Computed values

## the gas-phase dissociative ionization e⁻ + SnMe2(NH2) → SnMe(NH2)⁺ + CH3 + 2 e⁻
PBE0-D3(BJ)//ωB97X-D3(BJ) results
remark: not checked against measurements
reaction threshold energy from thermochemistry at 0 K: 9.17 eV

## dissociative electron attachment to gas-phase PtF4 yielding F⁻ and PtF3
ωB97M-V//ωB97X-D3(BJ) results
remark: not checked against measurements
reaction threshold energy from thermochemistry at 0 K: -0.47 eV

## polar dissociation of an isolated SiOF(OH) molecule to SiO(OH)⁺ and F⁻ by electron impact
ωB97M-V//ωB97X-D3(BJ) results
remark: not checked against measurements
reaction threshold energy from thermochemistry at 0 K: 12.07 eV

## gas-phase dissociative ionization e⁻ + SiEtCl3 → SiEtCl2⁺ + Cl + 2 e⁻
r²SCAN-D4//ωB97X-D3(BJ) results
remark: not checked against measurements
reaction threshold energy from thermochemistry at 0 K: 11.92 eV